crystal	symmetry	theory	remark	magnetic moment [μ_B/atom]
MgNiCuSb	No. 216	DFT (r2SCAN)	-	0.0
AgGaBr4	No. 20	DFT (r2SCAN)	-	0.0
MnTi2Cl6	P-31m	r2SCANh	-	0.1
VMoF6	No. 148	DFT (r2SCAN)	-	0.6
A15 V3Ge	No. 223	DFT (r2SCAN)	the magnetic order is undecided	0.1
CsTaO3	No. 12	DFT (r2SCAN)	-	0.0
La2GaGe2	C2/c	DFT (r2SCAN)	-	0.1
CuBe2AlSe4	No. 7	DFT (r2SCAN)	-	0.0